Calculated properties

Task: estimate the r²SCAN result for the tetragonal TiTaIr2 (110) surface in P4/mmm (8.2 Å film).
Answer: electron work function 4.58 eV

Task: estimate the HSE result for the orthorhombic TiSbTe (001) surface in Immm (12.9 Å film).
Answer: electron work function 4.87 eV

Task: estimate the HSE result for Ta5Nb3O12 in P1.
Answer: mass density 8.425 g/cm3, mean nearest-neighbor separation 2.015 Å, lattice parameter a 6.699 Å, b 6.699 Å, lattice constant c 6.715 Å and average distance from Nb to its 5 nearest neighbors 2.172 Å

Task: estimate the r²SCAN result for the tetragonal Sc3TiIr4 (110) surface in P4/mmm (6.6 Å film) (remark: doubtful).
Answer: DOS near E_F (about ±0.2 eV) 0.613 states/eV per atom